First-principles data

formula  space group  system  theory  cell volume per atom [Å^3/atom]
PbSiGe6  #38  -0.8% uniaxial strain along [010]  GGA-PBE  25